CoCp(CO)2 adsorbed on bare AlN(10-10), 1.08 intact molecules per nm² by r²SCAN+rVV10 → shortest bond from adsorbate Co to surface Al 2.73 Å, shortest bond from adsorbate O to surface Al 1.90 Å, shortest bond from adsorbate C to surface N 1.37 Å, largest change in Co-C bond length on adsorption 0.185 Å, largest change in C-O bond length on adsorption 0.153 Å, largest change in C-C bond length on adsorption 0.022 Å
Co(acac)2 adsorbed on Al/Co-terminated CoAl(110), acac: acetylacetonate by rev-vdW-DF2 → shortest bond from adsorbate Co to surface Al 2.45 Å, shortest bond from adsorbate C to surface Co 2.08 Å, shortest bond from adsorbate O to surface Co 2.00 Å, shortest bond from adsorbate O to surface Al 1.88 Å, longest C-C bond length within the adsorbate 1.52 Å, longest Co-O bond length within the adsorbate 1.91 Å
CoCp(CO)2 adsorbed on bare NiAl(110), 1.08 intact molecules per nm² by r²SCAN+rVV10 → shortest bond from adsorbate Co to surface Al 2.48 Å, shortest bond from adsorbate C to surface Ni 1.87 Å, largest change in Co-C bond length on adsorption 0.179 Å, largest change in C-O bond length on adsorption 0.033 Å, largest change in C-C bond length on adsorption -0.021 Å